Simulation summary

Er₂MnAl₃ (R3̄m) by DFT-r2SCAN (remark: 4f moments left out) → net magnetization 0.58 μB per atom
LaNbS4 (P21/c) by r2SCAN+rVV10 → net magnetization 0.00 μB per atom
Ac₂O₂Se (P3̄m1) by r2SCAN+rVV10 → net magnetization 0.00 μB per atom
Sr₃Ca₆SiSb₂N₂ (P3̄m1) by r2SCAN+rVV10 → net magnetization 0.00 μB per atom